O3-type NaCrS<sub>2</sub> (No. 166)
functional: LAK
total magnetic moment per atom: 0.75 Bohr magnetons per atom

cubic Sc (No. 225), Hf<sub>Sc</sub> defect, 1/27 substitution
functional: DFT-r2SCAN
electronic density of states near the Fermi level (within about 0.4 eV): 1.722 states/eV per atom

cubic Li<sub>2</sub>MgTl(110) surface (No. 225), d<sub>slab</sub> = 7.1 Å
functional: DFT-PBEsol
electronic density of states near the Fermi level (within about 0.2 eV): 0.371 states/eV per atom

rhombohedral ordered In<sub>0.4</sub>Al<sub>0.6</sub>As(11-20) surface (No. 160), d<sub>slab</sub> = 8.3 Å
functional: DFT-PBE
valence band maximum below the vacuum level: 5.07 eV

monoclinic ZnN<sub>2</sub>H<sub>4</sub>Se (No. 4), neutral N<sub>Se</sub> defect, cell size N<sub>atoms</sub> = 32
functional: DFT-PBEsol
theoretical largest energy gap near the Fermi level: 1.793 eV
theoretical HOMO-LUMO gap: 0.026 eV

trigonal Sr<sub>3</sub>Zn<sub>6</sub>SbAs<sub>5</sub> (No. 157)
functional: DFT-PBEsol
average volume per atom: 22.6 A^3/atom

rhombohedral Au<sub>3</sub>AsS<sub>3</sub> (No. 161)
functional: HSE06@PBE
theoretical band gap E<sub>g</sub>: 1.98 eV

orthorhombic IrRhPt<sub>2</sub>O<sub>8</sub> (No. 71)
functional: MACE-MPA-0 (machine-learned potential)
highest Γ-point phonon frequency of the simulation cell: 633.4 1/cm
mixing enthalpy with respect to Cmmm RhPtO<sub>4</sub> and Cmmm IrPtO<sub>4</sub>: -3.871 meV per atom

NiZnSb (F-43m), (110) surface, 8.3 Å film
functional: DFT-PBEsol
average nearest-neighbor distance: 2.466 Å
vertical distance between the film's topmost and bottommost nuclei: 6.508 Å
minimum nearest-neighbour distance: 2.389 Å

CdHgTe2 (P3m1), Al substituting for Hg, 1 in 9
functional: PBE+D3
remark: doubtful: it includes the strain energy of another functional's geometry
substitution energy: -0.36 eV

BiSbSe2Te (C2/m), sheet, 1 layer
functional: vdW-DF-cx
electron affinity (EA): 4.77 eV

hexagonal TaAl(11-20) surface (No. 187), d<sub>slab</sub> = 7.3 Å
functional: DFT-PBE
electron work function: 3.84 eV